ZrNiSi2 (Pmn2_1, orthorhombic) was studied in SevenNet-0 (machine-learned potential), where its lowest optical phonon at the zone centre (negative if imaginary) equals 104.8 cm⁻¹.
SrPtCl6 (R-3m, rhombohedral) was studied in PET-OMat-S+D3(BJ) (machine-learned potential), where its lowest optical phonon at the zone centre (negative if imaginary) equals -64.18 cm⁻¹.
Within MACE-MPA-0 (machine-learned potential), Cd2InSbO6 (R3) is found to have a lowest optical phonon at the zone centre (negative if imaginary) of 91.06 cm⁻¹.
Nb2WCo4Pt (Pmmm, orthorhombic) was studied in PET-OMat-S (machine-learned potential), where its lowest optical phonon at the zone centre (negative if imaginary) equals 97.82 cm⁻¹.
CO2 (Cmce, orthorhombic) (pressurized to 2 GPa) was studied in optB86b-vdW, where its lowest optical phonon at the zone centre (negative if imaginary) equals 83.03 cm⁻¹.
Within SevenNet-l3i5+D3(BJ) (machine-learned potential), C22H24O4 (P-1, triclinic) is found to have a lowest optical phonon at the zone centre (negative if imaginary) of 28.53 cm⁻¹.
Within PET-OMat-S+D3(BJ) (machine-learned potential), C26H28N4O2 (P2_1/c, monoclinic) is found to have a lowest optical phonon at the zone centre (negative if imaginary) of 35.32 cm⁻¹.
Within HSE06+D3, In2TeSe (P63mc) is found to have a lowest optical phonon at the zone centre (negative if imaginary) of 15.09 cm⁻¹.